Calculated properties

Formula  Symmetry  System  Theory  Remark  Result
tetragonal BaYMn4P4  P4/mmm  Se_P (4-fold site), on 1 of 16 sublattice sites  DFT-r2SCAN  -  substitution energy E_sub 0.10 eV
MoIr2Co  I4/mmm  (100) surface, 7.6 Å film  DFT-PBEsol  -  surface energy σ 3.39 J/m²
La3N2S  P-3m1  -  optB88-vdW  -  electronic density of states near the Fermi level (within about 0.2 eV) 0.212 states/eV per atom
tetragonal Y2ZnAl (110) surface  P4/mmm  thickness t = 10.0 Å  r2SCAN+SOC  -  WF 3.58 eV
monoclinic WMo3P6As2  Cm  Te_P (site 2 of 6), on 1 of 18 sublattice sites  r2SCAN+SOC  -  electronic density of states near the Fermi level (within about 0.4 eV) 0.178 states/eV per atom
orthorhombic Pd8AuSn2  Immm  -  DFT-HSE06  -  electronic density of states near the Fermi level (within about 0.4 eV) 0.279 states/eV per atom
rhombohedral Zr2TaSe6  R-3  ultrathin sheet, 2-layer-thick film  HISS+SOC  doubtful: the average over energy may be far from the value at the Fermi level itself, and can even change the other way  electronic density of states near the Fermi level (within about 0.2 eV) 0.326 states/eV per atom
trigonal Sr3HfGe2O9  P-3m1  S_O (next to 1 Ge and 1 Hf), on 1 of 27 sublattice sites  DFT-HSE06  -  substitution energy E_sub 4.40 eV
Ru2Si  Pnma  Li substituting for Si, 1 in 8  DFT-HSE06  -  electronic density of states near the Fermi level (within about 0.4 eV) 0.572 states/eV per atom
orthorhombic CoPSe  Pca21  Si_P, on 1 of 8 sublattice sites  MS0  doubtful: it includes the strain energy of another functional's geometry  substitution energy E_sub 1.65 eV
rhombohedral LaGaO3  R-3c  Nd_La, on 1 of 6 sublattice sites  DFT-PBEsol  -  substitution energy E_sub 0.49 eV
Y6Bi5Te  C2/m  -  SevenNet-0 (machine-learned potential)  -  ΔHf -1.01 eV per atom
triclinic Sn2Si5CGe6  P1  neutral v_Si (site 5 of 5), 28-atom simulation cell, with respect to the elemental phases  DFT-r2SCAN  doubtful: it includes the strain energy of another functional's geometry  formation energy E_f 1.07 eV
tetragonal TlHF2 (100) surface  I4/mcm  thickness t = 5.9 Å  PET-MAD-S 1.6 (machine-learned potential)  -  surface energy σ 0.19 J/m²
In5Ga3Te4Se4  Cm  neutral Se vacancy (site 1 of 4), 48-atom cell, from the pure elements  r2SCAN+D3(BJ)  -  formation energy E_f 2.54 eV
hexagonal Mg3Y3PtPd2  P-62m  -  r2SCAN+SOC  doubtful: it includes the strain energy of another functional's geometry  ΔHf -0.80 eV per atom
CoNi  -  (001) surface slab, approximately 8 Å in thickness, {10-11}-oriented with respect to the parent hexagonal axes  DFT-PBEsol  -  magnetic moment 1.19 μB/atom
tetragonal Ti2Ir2Co2ZnAl  P-4m2  neutral Ir_Ti (site 2 of 2), 32-atom simulation cell, with respect to the elemental phases  SevenNet-0 (machine-learned potential)  -  formation energy E_f 2.30 eV
orthorhombic C3N  Cmmm  neutral v_N, 32-atom cell, C-rich growth conditions  rev-vdW-DF2  doubtful: it includes the strain energy of another functional's geometry  formation energy E_f 5.18 eV
orthorhombic Ba2Pt3ZnSi4  C222  La_Ba, on 1 of 6 sublattice sites  DFT-PBEsol  -  electronic density of states near the Fermi level (within about 0.4 eV) 0.451 states/eV per atom
rhombohedral Ga4Al3Sb7  R3  neutral v_Sb (next to 2 Al and 2 Ga), supercell size: 28 atoms  DFT-r2SCAN  -  average outward movement of the atoms coordinating the defect site -0.272 Å; maximum displacement of a host atom from its unrelaxed position 0.712 Å
monoclinic In7GaTe4Se4  Pm  -  HSE03  -  computed maximum gap around the Fermi energy 0.639 eV; computed highest occupied to lowest unoccupied eigenvalue gap 0.639 eV
orthorhombic Rb2PdO2  Immm  S_O, on 1 of 14 sublattice sites  DD-RSH-CAM  -  computed maximum gap around the Fermi energy 4.692 eV; computed highest occupied to lowest unoccupied eigenvalue gap 4.692 eV
trigonal AuIn2  P31m  Ag_Au (site 1 of 2), on 1 of 9 sublattice sites  TM  -  electronic density of states near the Fermi level (within about 0.4 eV) 0.414 states/eV per atom